| formula | space group | case | functional | remark | result |
|---|---|---|---|---|---|
| monoclinic ZrO2 | P21/c | complex formed by silicon at the zirconium position and an oxygen vacancy defect, charge -1, spin 1/2, on the O site with 3 Zr at a mean 2.09 Å, about C1 symmetry | PBEsol on HSE06 geometries | - | sum of O atomic spin populations 0.26 electrons; sum of Si atomic spin populations 0.45 electrons; sum of Zr atomic spin populations 0.29 electrons |
| cubic Y2O3 | Ia-3 | complex formed by silicon at the yttrium position and silicon at the yttrium position, charge +1, spin 1/2, on the Y site with 6 O at a mean 2.28 Å and the Y site with 6 O at a mean 2.28 Å, about C1 symmetry | HSE06 | this charge is never the stable one | sum of O atomic spin populations 0.36 electrons; sum of Si atomic spin populations 0.01 electrons; sum of Y atomic spin populations 0.64 electrons |
| rutile TiO2 | - | tungsten at the titanium position, charge 0, spin 1, about Cs symmetry | r2SCAN on HSE06 geometries | - | sum of O atomic spin populations 0.16 electrons; sum of Ti atomic spin populations 1.28 electrons; sum of W atomic spin populations 0.56 electrons |
| α-quartz SiO2 | - | complex formed by sulfur at the oxygen position and a silicon vacancy defect, charge +1, spin 1/2, about C1 symmetry | DD-PBE0 on HSE06 geometries | this charge is never the stable one | sum of O atomic spin populations 0.45 electrons; sum of S atomic spin populations 0.54 electrons; sum of Si atomic spin populations 0.01 electrons |
| B4 ZnO | - | rhenium at the zinc position, charge +3, spin 1, about C3v symmetry | HSE06 | - | sum of O atomic spin populations 0.46 electrons; sum of Re atomic spin populations 1.48 electrons; sum of Zn atomic spin populations 0.06 electrons |